First-principles data

GGA-PBE gives MnS2 (No. 58) a cell parameter a of 4.682 Å, a b of 5.563 Å, a lattice parameter c of 3.265 Å, a crystallographic density Dx of 4.649 g/cm^3, an avg. NN distance rNN of 2.247 Å and a shortest bond length from S to its first coordination sphere of 2.247 Å. When MnS2 (Pa-3) is measured, the density is 3.463 g/cm³ (specific gravity relative to water).

GGA-PBEsol gives YInGa2Al2P6 (No. 8) (biaxial ε∥ = -1.6%, (010) plane) a cell parameter a of 14.66 Å, a b of 4.027 Å, a lattice parameter c of 9.406 Å, a crystallographic density Dx of 3.639 g/cm^3, an avg. NN distance rNN of 2.376 Å and a shortest bond length from Al to its first coordination sphere of 2.317 Å.

r²SCAN gives Ba3P (No. 193) a cell parameter a of 8.207 Å, a lattice parameter c of 8.096 Å, a crystallographic density Dx of 3.115 g/cm^3, an avg. NN distance rNN of 3.141 Å, a shortest bond length from Ba to its first coordination sphere of 3.141 Å and a maximum distance from Ba to its first-shell neighbors of 3.141 Å.

r²SCAN+rVV10 gives Si7C9 (No. 25) (at p = 1.5 GPa) a cell parameter a of 6.120 Å, a b of 6.277 Å, a lattice parameter c of 5.328 Å, a crystallographic density Dx of 2.472 g/cm^3, an avg. NN distance rNN of 1.682 Å and a shortest bond length from C to its first coordination sphere of 1.503 Å.

r²SCAN gives Sn4SiGe5 (Imm2) a cell parameter a of 4.246 Å, a b of 4.251 Å, a lattice parameter c of 30.20 Å, a crystallographic density Dx of 5.276 g/cm^3 and an avg. NN distance rNN of 2.568 Å.

GGA-PBE predicts that A-type Y2O3 has a cell parameter a of 3.670 Å, a lattice parameter c of 5.898 Å, a crystallographic density Dx of 5.451 g/cm^3, an avg. NN distance rNN of 2.280 Å, a shortest bond length from Y to its first coordination sphere of 2.205 Å and a maximum distance from Y to its first-shell neighbors of 2.581 Å. When Y2O3 (bcc, Ia-3) is measured, the density is 5.03 g/cm³.

LDA gives TiMo (No. 12) a cell parameter a of 9.925 Å, a b of 3.094 Å, a lattice parameter c of 6.331 Å, a crystallographic density Dx of 7.879 g/cm^3, an avg. NN distance rNN of 2.634 Å and a lattice angle β of the conventional cell of 110.7 deg.

LDA predicts that ordered Ge0.875Si0.125 (No. 146) has a cell parameter a of 9.665 Å, a lattice parameter c of 5.936 Å, a crystallographic density Dx of 5.565 g/cm^3, an avg. NN distance rNN of 2.416 Å, a shortest bond length from Ge to its first coordination sphere of 2.375 Å and a maximum distance from Ge to its first-shell neighbors of 2.482 Å.

GGA-PBEsol gives MnFeNi2 (P4/mmm) a cell parameter a of 3.501 Å, a lattice parameter c of 3.537 Å, a crystallographic density Dx of 8.738 g/cm^3, an avg. NN distance rNN of 2.476 Å, a shortest bond length from Mn to its first coordination sphere of 2.476 Å and a maximum distance from Mn to its first-shell neighbors of 2.488 Å.

GGA-PBEsol gives FeNiB2 (No. 31) a cell parameter a of 3.071 Å, a b of 5.095 Å, a lattice parameter c of 3.931 Å, a crystallographic density Dx of 7.351 g/cm^3 and an avg. NN distance rNN of 1.959 Å.

GGA-PBE predicts that Fe4N (No. 215) has a cell parameter a of 3.851 Å, a crystallographic density Dx of 6.900 g/cm^3 and an avg. NN distance rNN of 1.793 Å. Experimentally, it has a = 3.795 Å (cubic). Experimentally, Fe4N (roaldite, γ', Pm-3m) has a density of 7.21 g/cm³.

r²SCAN gives PbZnTe2 (No. 166) (at p = 3 GPa) a cell parameter a of 4.214 Å, a lattice parameter c of 21.30 Å, a crystallographic density Dx of 8.028 g/cm^3, an avg. NN distance rNN of 2.941 Å, a shortest bond length from Zn to its first coordination sphere of 2.863 Å and a maximum distance from Zn to its first-shell neighbors of 2.863 Å.

LDA predicts that Co2Ni2Cu (No. 160) (biaxial ε∥ = +1.5%, (0001) plane) has a cell parameter a of 2.461 Å, a lattice parameter c of 29.71 Å, a crystallographic density Dx of 9.553 g/cm^3, an avg. NN distance rNN of 2.417 Å, a shortest bond length from Cu to its first coordination sphere of 2.461 Å and a maximum distance from Cu to its first-shell neighbors of 2.478 Å.

GGA-PBEsol gives AlIn2Ga3As6 (P31m) a cell parameter a of 7.086 Å, a lattice parameter c of 6.752 Å, a crystallographic density Dx of 5.177 g/cm^3, an avg. NN distance rNN of 2.477 Å, a shortest bond length from Ga to its first coordination sphere of 2.458 Å and a maximum distance from Ga to its first-shell neighbors of 2.494 Å.

GGA-PBEsol predicts that alpha-Ga2O3 (R-3c) (+1.5% biaxial strain in the (0001) plane) has a cell parameter a of 5.080 Å, a lattice parameter c of 13.30 Å, a crystallographic density Dx of 6.283 g/cm^3, an avg. NN distance rNN of 1.948 Å, a shortest bond length from Ga to its first coordination sphere of 1.948 Å and a maximum distance from Ga to its first-shell neighbors of 2.092 Å. As measured, unstrained Ga2O3 (corundum, R-3c) has a density of 6.44 g/cm³ (calculated from unit cell). As measured, unstrained Ga2O3 (α (corundum type), R-3c) has a = 4.979, c = 13.429 Å (297 K, X-ray diffraction).

r²SCAN gives ZnIn5 (No. 155) (biaxial ε∥ = +1%, (0001) plane) a cell parameter a of 5.688 Å, a lattice parameter c of 16.08 Å, a crystallographic density Dx of 7.070 g/cm^3, an avg. NN distance rNN of 3.260 Å, a shortest bond length from In to its first coordination sphere of 3.243 Å and a maximum distance from In to its first-shell neighbors of 3.367 Å.

GGA-PBE predicts that RuIr2Co (No. 12) (biaxial ε∥ = +0.8%, (001) plane) has a cell parameter a of 8.913 Å, a b of 2.710 Å, a lattice parameter c of 4.598 Å, a crystallographic density Dx of 16.57 g/cm^3, an avg. NN distance rNN of 2.655 Å and a shortest bond length from Ir to its first coordination sphere of 2.645 Å.

r²SCAN predicts that In2GaAsSb2 (Imm2) (+2.4% biaxial strain in the (010) plane) has a cell parameter a of 4.527 Å, a b of 13.15 Å, a lattice parameter c of 6.407 Å, a crystallographic density Dx of 5.378 g/cm^3, an avg. NN distance rNN of 2.652 Å and a shortest bond length from In to its first coordination sphere of 2.668 Å.

LDA gives Ba2BiTaO6 (P4/mmm) a cell parameter a of 4.242 Å, a lattice parameter c of 8.526 Å, a crystallographic density Dx of 8.232 g/cm^3 and an avg. NN distance rNN of 2.235 Å.

GGA-PBEsol gives δ-WN (P-6m2) (+3% biaxial strain in the (0001) plane) a cell parameter a of 2.933 Å, a lattice parameter c of 2.817 Å, a crystallographic density Dx of 15.66 g/cm^3, an avg. NN distance rNN of 2.202 Å, a shortest bond length from N to its first coordination sphere of 2.202 Å and a maximum distance from N to its first-shell neighbors of 2.202 Å. In the lab, WN (hexagonal, WC type (Bh), P-6m2) shows a = 2.893, c = 2.826 Å (possibly oxygen-containing). In the lab, unstrained WN (hexagonal, P-6m2) shows a density of 15940 kg/m³.

PBE+U gives GdFe8AsP4 (No. 59) a cell parameter a of 3.578 Å, a b of 10.61 Å and a lattice parameter c of 9.255 Å.

GGA-PBE gives ordered Cd0.8Zn0.2S0.4Te0.6 (No. 160) a cell parameter a of 4.421 Å, a lattice parameter c of 54.29 Å, a crystallographic density Dx of 5.214 g/cm^3 and an avg. NN distance rNN of 2.655 Å.

LDA gives PbSi4C3Ge2 (No. 160) (at p = 8 GPa) a cell parameter a of 3.410 Å, a lattice parameter c of 43.32 Å, a crystallographic density Dx of 5.718 g/cm^3, an avg. NN distance rNN of 1.990 Å and a mean distance d_avg of the 3 nearest atoms from the Pb site of 2.157 Å.

GGA-PBEsol predicts that B7N6P (No. 119) (biaxial ε∥ = +0.75%, (001) plane) has a cell parameter a of 2.656 Å, a lattice parameter c of 26.27 Å, a crystallographic density Dx of 3.417 g/cm^3, an avg. NN distance rNN of 1.611 Å, a shortest bond length from B to its first coordination sphere of 1.587 Å and a maximum distance from B to its first-shell neighbors of 1.596 Å.

GGA-PBEsol gives KLaHfFeO6 (No. 216) a cell parameter a of 7.791 Å, a crystallographic density Dx of 7.140 g/cm^3 and an avg. NN distance rNN of 2.058 Å.

PBE+U predicts that Lu3CoO6 (No. 36) has a cell parameter a of 8.677 Å, a b of 10.85 Å and a lattice parameter c of 5.322 Å.

PBE+U predicts that SrV2GeO6 (No. 9) has a cell parameter a of 10.74 Å, a b of 9.287 Å, a lattice parameter c of 5.609 Å and a lattice angle β of the conventional cell of 107.3 deg.

GGA-PBEsol gives Cs2VPbBr6 (Fm-3m) a cell parameter a of 11.06 Å, a crystallographic density Dx of 4.922 g/cm^3 and an avg. NN distance rNN of 2.890 Å.

r²SCAN predicts that ordered Nb0.25Ta0.75Si (No. 47) (at p = 10 GPa) has a cell parameter a of 3.513 Å, a b of 3.687 Å, a lattice parameter c of 9.192 Å, a crystallographic density Dx of 10.43 g/cm^3, an avg. NN distance rNN of 2.552 Å and a shortest bond length from Ta to its first coordination sphere of 2.546 Å.

PBE+D3(BJ) predicts that HfSnS2Se2 (No. 10) has a cell parameter a of 5.917 Å, a b of 3.700 Å, a lattice parameter c of 6.466 Å, a crystallographic density Dx of 6.093 g/cm^3, an avg. NN distance rNN of 2.602 Å and a lattice angle β of the conventional cell of 91.77 deg.

GGA-PBEsol predicts that Mg3Al2O6 (No. 160) has a cell parameter a of 3.148 Å, a lattice parameter c of 40.42 Å, a crystallographic density Dx of 3.202 g/cm^3, an avg. NN distance rNN of 1.920 Å, a shortest bond length from Mg to its first coordination sphere of 1.925 Å and a maximum distance from Mg to its first-shell neighbors of 1.976 Å.

GGA-PBE predicts that Mn2Fe4CdGe (R-3m) has a cell parameter a of 4.138 Å, a lattice parameter c of 20.54 Å, a crystallographic density Dx of 8.478 g/cm^3 and an avg. NN distance rNN of 2.461 Å.